Simulation summary

1. InMn2Rh3 in P4/mmm, ε_[001] = +0.8%, uniaxial: LAK calculated band gap Eg 0.00 eV
2. Si3GeC6 in Cm, ε_[100] = +1.2%, uniaxial: PBEsol (remark: doubtful: the gap is so narrow that the bands may be crossed or inverted) calculated band gap Eg 0.14 eV
3. Pt5PbP in P4/mmm, (110) biaxial strain, ε = +2.4%: HSE06 calculated band gap Eg 0.00 eV
4. Ca2BiSbO6 in R-3: LDA calculated band gap Eg 2.72 eV